Crystal & Space group & Case & Theory & Remark & Result \\
\hline
Mg3BN3 & P63/mmc & -0.8% biaxial strain in the (10-10) plane & PET-OMat-S (machine-learned potential) & - & strain energy per atom 0.802 meV/atom; ⟨σ$_{∥}$⟩ (tension positive) -1.341 GPa \\
SiC & P4$_{2}$/mnm, #136 & -3% uniaxial strain along [100] & r²SCAN+D4 & - & strain energy per atom 10.46 meV/atom; uniaxial stress (tension positive) -10.14 GPa \\
ordered Ga$_{0.625}$Al$_{0.375}$Te$_{0.125}$Se$_{0.875}$ & P3m1, #156 & -0.75% biaxial strain in the (0001) plane & PET-OMat-S+D3(BJ) (machine-learned potential) & - & strain energy per atom 0.941 meV/atom; ⟨σ$_{∥}$⟩ (tension positive) -0.815 GPa \\
LaPtGe$_{3}$ & I4mm, #107 & +1.5% uniaxial strain along [001] & MACE-MPA-0 (machine-learned potential) & - & strain energy per atom 1.240 meV/atom; uniaxial stress (tension positive) 1.292 GPa \\
ordered Cs$_{0.5}$Rb$_{0.5}$LaO$_{2}$ & P-6m2, #187 & -1.5% biaxial strain in the (0001) plane & r²SCAN+D3(BJ) & - & strain energy per atom 5.670 meV/atom; ⟨σ$_{∥}$⟩ (tension positive) -3.050 GPa \\
Ti4Bi2Sb5As & Amm2 & +2.4% biaxial strain in the (010) plane, other dimensions held & PET-OMat-S (machine-learned potential) & - & strain energy per atom 15.78 meV/atom; ⟨σ$_{∥}$⟩ (tension positive) 4.411 GPa \\
Ca$_{2}$AuO$_{2}$Br & R-3m, #166 & -1.5% biaxial strain in the (0001) plane & AM05 & - & strain energy per atom 3.644 meV/atom; ⟨σ$_{∥}$⟩ (tension positive) -1.891 GPa \\
LaCoPoO$_{6}$ & P312, #149 & +4.5% biaxial strain in the (0001) plane & DFT-r2SCAN & - & strain energy per atom 42.89 meV/atom; ⟨σ$_{∥}$⟩ (tension positive) 10.90 GPa \\
B19 MoIr & Pmma, #51 & -3% uniaxial strain along [001] & DFT-HSE06 & doubtful & strain energy per atom 23.54 meV/atom \\
Cs$_{2}$SrCdCl$_{6}$ & Fm-3m, #225 & +0.8% biaxial strain in the (110) plane & DFT-r2SCAN & - & strain energy per atom 0.587 meV/atom; ⟨σ$_{∥}$⟩ (tension positive) 0.356 GPa \\
HfSnO$_{4}$ & Cmmm, #65 & -4.5% biaxial strain in the (001) plane & DFT-PBEsol & - & strain energy per atom 58.39 meV/atom; ⟨σ$_{∥}$⟩ (tension positive) -17.18 GPa \\
TiSiC$_{2}$ & P3m1, #156 & -3% uniaxial strain along [0001] & PET-MAD-S 1.6 (machine-learned potential) & - & strain energy per atom 5.449 meV/atom; uniaxial stress (tension positive) -4.567 GPa \\
Tl$_{2}$PdCl$_{3}$Br & Amm2, #38 & -0.8% uniaxial strain along [001] & MACE-MPA-0 (machine-learned potential) & - & strain energy per atom 0.086 meV/atom; uniaxial stress (tension positive) -0.094 GPa \\
TeSe3O8 & Ama2 & -1% uniaxial strain along [010] & r²SCAN+D3(BJ) & - & strain energy per atom 0.134 meV/atom; uniaxial stress (tension positive) -0.284 GPa \\
NaAlSe$_{2}$ & C2/c, #15 & -1.6% biaxial strain in the (001) plane & PET-OMat-S+D3(BJ) (machine-learned potential) & doubtful: it relaxed to a cell whose proportions differ from the given one's by over 8% & strain energy per atom 1.765 meV/atom; ⟨σ$_{∥}$⟩ (tension positive) -0.777 GPa \\
ordered Ga$_{0.25}$Al$_{0.75}$N & P3m1, #156 & +0.75% uniaxial strain along [0001] & DFT-PBEsol & - & strain energy per atom 0.555 meV/atom; uniaxial stress (tension positive) 2.486 GPa \\
ordered Mg$_{0.5}$Cd$_{0.25}$Zn$_{0.25}$O & P-4m2, #115 & +1% uniaxial strain along [001], other dimensions held & SevenNet-0 (machine-learned potential) & - & strain energy per atom 0.549 meV/atom; uniaxial stress (tension positive) 1.306 GPa \\
MnGaGe & P4/nmm, #129 & +0.75% shear strain between [110] and [001] & PET-OMat-S (machine-learned potential) & - & strain energy per atom 0.165 meV/atom; tangential stress 0.460 GPa \\
zircon-type LuVO4 & I41/amd & +2.4% uniaxial strain along [001] & DFT-r2SCAN & - & strain energy per atom 5.749 meV/atom; uniaxial stress (tension positive) 5.859 GPa \\
Y$_{2}$CBr$_{2}$ & R-3m, #166 & +3.6% shear strain between [11-20] and [0001] & PET-MAD-S 1.6+D3(BJ) (machine-learned potential) & - & strain energy per atom 0.872 meV/atom; tangential stress 0.327 GPa \\
Mg$_{2}$GeO$_{4}$ & Imma, #74 & -1% uniaxial strain along [001] & rigid-ion Morse (force field) & - & strain energy per atom 0.421 meV/atom; uniaxial stress (tension positive) -1.276 GPa \\
AlB2-type HfB$_{2}$ & - & +3% uniaxial strain along [11-20] & PET-OMAD-S (machine-learned potential) & - & strain energy per atom 13.51 meV/atom; uniaxial stress (tension positive) 14.49 GPa \\
In$_{3}$GaAl$_{2}$N$_{6}$ & P3m1, #156 & +2.4% biaxial strain in the (0001) plane & rev-vdW-DF2 & - & strain energy per atom 13.41 meV/atom; ⟨σ$_{∥}$⟩ (tension positive) 6.374 GPa \\
ZnCd4S2Se3 & R3m & +2% biaxial strain in the (0001) plane & DFT-PBEsol & - & strain energy per atom 5.640 meV/atom; ⟨σ$_{∥}$⟩ (tension positive) 1.746 GPa \\